Within PBEsol, Ge₃O₈Sn (C2/m) is found to have an average Sn-site bond length (6 nearest neighbors) of 2.040 Å.
Within rev-vdW-DF2, the hafnium tin sulfide HfSnS₄ (C2/m) is found to have an average Sn-site bond length (6 nearest neighbors) of 2.592 Å.
Within PBEsol, O₈Si₃Sn (C2/m) is found to have an average Sn-site bond length (6 nearest neighbors) of 2.014 Å.